Calculated properties

[PBEsol] Ni4SiGe3 (Pm): mean atomic volume = 12.8 Å3/atom
[MACE-MPA-0 (machine-learned potential)] Sc4Co2NiZn (R-3m), +1.5% uniaxial strain along [1-100]: mean atomic volume = 16.2 Å3/atom